MgZnS2 [P-4m2, No. 115]; optB88-vdW; mixing energy relative to ZnS and MgS in the F-43m structure 10.71 meV per atom